* hydroxylated monoclinic ZrO2(-111) slab carrying 2.3 terminal OH groups, 2.3 bridging OH groups and 2.3 H2O molecules per square nanometer of surface, C atom (in C2H6Ga; bonded to 3 H and Ga; one of 2 alike) of the adsorbed product of the step O-H* + GaMe3 → O-GaMe2* + CH4, areal coverage of 0.75 per square nanometer: PBEsol ΔSCF on r2SCAN+rVV10 geometries (remark: not checked against measurements; the product may have lower forms) core-level C 1s binding-energy shift (relative to C bonded to 3 H and Ga in gaseous GaMe3) -1.37 eV